Calculated properties

wurtzite AlN with Sr on 12.5% of the cation sites and Zr on 12.5% of the cation sites, stress-free, one quasi-random Al36Sr6Zr6N48 cell, single domain / r2SCAN+rVV10 (remark: not checked against measurements) / 33 component of the piezoelectric stress tensor e: 1.38 C/m² / 31 component of the piezoelectric stress tensor e: -0.61 C/m² / 15 component of the piezoelectric stress tensor e: -0.35 C/m² / substrate-clamped piezoelectric coefficient (e31,f): -1.18 C/m²
polar orthorhombic (Pca21) Hf0.5Zr0.5O2 with Al on 6.25% of the cation sites and compensating vacancies on 1.56% of the O sites, (111) film at +1% biaxial strain, one quasi-random Hf15Zr15Al2O63 cell, single domain, axis 1 the long one and 3 along the polarization as counted from fluorite / DFT (r2SCAN) (remark: not checked against measurements) / 33 component of the piezoelectric stress tensor e: -1.25 C/m² / 31 component of the piezoelectric stress tensor e: -2.51 C/m² / 32 component of the piezoelectric stress tensor e: -1.82 C/m² / 15 component of the piezoelectric stress tensor e: -0.47 C/m² / 24 component of the piezoelectric stress tensor e: 0.91 C/m²
wurtzite Al0.75Sc0.25N alloyed with Lu at 12.5% of the cation sites, stress-free, one quasi-random Al30Sc12Lu6N48 cell, single domain / hybrid DFT (HSE06) (remark: not checked against measurements) / 33 component of the piezoelectric stress tensor e: 2.64 C/m² / 31 component of the piezoelectric stress tensor e: -0.76 C/m² / 15 component of the piezoelectric stress tensor e: -0.23 C/m² / substrate-clamped piezoelectric coefficient (e31,f): -2.52 C/m²
polar orthorhombic (Pca21) HfO2 with Cr on 12.5% of the cation sites and compensating vacancies on 3.12% of the O sites, stress-free, one quasi-random Hf28Cr4O62 cell, single domain, axis 1 the long one and 3 along the polarization as counted from fluorite / hybrid DFT (HSE06) (remark: not checked against measurements) / 33 component of the piezoelectric stress tensor e: -1.10 C/m² / 31 component of the piezoelectric stress tensor e: -1.36 C/m² / 32 component of the piezoelectric stress tensor e: -1.12 C/m² / 15 component of the piezoelectric stress tensor e: -0.23 C/m² / 24 component of the piezoelectric stress tensor e: 0.44 C/m²
polar orthorhombic (Pca21) Hf0.5Zr0.5O2 with Zn on 3.12% of the cation sites and compensating vacancies on 1.56% of the O sites, (001) film at +2% biaxial strain, one quasi-random Zr16Hf15ZnO63 cell, single domain, axis 1 the long one and 3 along the polarization as counted from fluorite / r2SCAN+rVV10 (remark: not checked against measurements) / 33 component of the piezoelectric stress tensor e: -1.95 C/m² / 31 component of the piezoelectric stress tensor e: -2.78 C/m² / 32 component of the piezoelectric stress tensor e: -1.92 C/m² / 15 component of the piezoelectric stress tensor e: -0.49 C/m² / 24 component of the piezoelectric stress tensor e: 0.49 C/m²
w-Zn0.67Mg0.33O with 2.08% Sn and 2.08% compensating vacancies on the cation sublattice, stress-free, one quasi-random Zn30Mg16SnO48 cell, single domain / DFT-PBEsol (remark: not checked against measurements; linear only in small strains; functionals disagree widely) / 33 component of the piezoelectric stress tensor e: 1.98 C/m²
polar orthorhombic (Pca21) Hf0.5Zr0.5O2 with Sc on 12.5% of the cation sites and compensating vacancies on 3.12% of the O sites, (001) film at +2% biaxial strain, one quasi-random Hf14Zr14Sc4O62 cell, single domain, axis 1 the long one and 3 along the polarization as counted from fluorite / DFT-PBEsol (remark: not checked against measurements) / 33 component of the piezoelectric stress tensor e: -1.52 C/m² / 31 component of the piezoelectric stress tensor e: -1.89 C/m² / 32 component of the piezoelectric stress tensor e: -1.63 C/m² / 15 component of the piezoelectric stress tensor e: -0.29 C/m² / 24 component of the piezoelectric stress tensor e: 0.55 C/m²
polar orthorhombic (Pca21) Hf0.5Zr0.5O2 with La on 6.25% of the cation sites and compensating vacancies on 1.56% of the O sites, (111) film at +3% biaxial strain, one quasi-random Hf15Zr15La2O63 cell, single domain, axis 1 the long one and 3 along the polarization as counted from fluorite / DFT (r2SCAN) (remark: not checked against measurements; the polar phase is strongly distorted) / 33 component of the piezoelectric stress tensor e: -1.89 C/m² / 31 component of the piezoelectric stress tensor e: -2.99 C/m² / 32 component of the piezoelectric stress tensor e: -2.16 C/m² / 15 component of the piezoelectric stress tensor e: -0.29 C/m² / 24 component of the piezoelectric stress tensor e: 0.67 C/m²
wurtzite Al0.83Sc0.17N alloyed with Ga at 8.33% of the cation sites, stress-free, one quasi-random Al36Sc8Ga4N48 cell, single domain / DFT (r2SCAN) (remark: not checked against measurements) / 33 component of the piezoelectric stress tensor e: 1.80 C/m² / 31 component of the piezoelectric stress tensor e: -0.64 C/m² / 15 component of the piezoelectric stress tensor e: -0.28 C/m² / substrate-clamped piezoelectric coefficient (e31,f): -1.38 C/m²
wurtzite AlN alloyed with Be and Sn at 16.7% and 16.7% of the cation sites, respectively, stress-free, one quasi-random Al32Be8Sn8N48 cell, single domain / DFT (LDA) (remark: not checked against measurements) / 33 component of the piezoelectric stress tensor e: 1.56 C/m² / 31 component of the piezoelectric stress tensor e: -0.64 C/m² / 15 component of the piezoelectric stress tensor e: -0.35 C/m² / substrate-clamped piezoelectric coefficient (e31,f): -1.14 C/m²
wurtzite AlN alloyed with Er at 16.7% of the cation sites, stress-free, one quasi-random Al40Er8N48 cell, single domain / r2SCAN+rVV10 (remark: not checked against measurements) / 33 component of the piezoelectric stress tensor e: 1.79 C/m² / 31 component of the piezoelectric stress tensor e: -0.71 C/m² / 15 component of the piezoelectric stress tensor e: -0.36 C/m² / substrate-clamped piezoelectric coefficient (e31,f): -1.45 C/m²
wurtzite GaN with Lu on 8.33% of the cation sites, (0001) film at -2% biaxial strain, one quasi-random Ga44Lu4N48 cell, single domain / DFT (r2SCAN) (remark: not checked against measurements) / 33 component of the piezoelectric stress tensor e: 0.61 C/m² / 31 component of the piezoelectric stress tensor e: -0.59 C/m² / 15 component of the piezoelectric stress tensor e: -0.39 C/m² / substrate-clamped piezoelectric coefficient (e31,f): -0.78 C/m²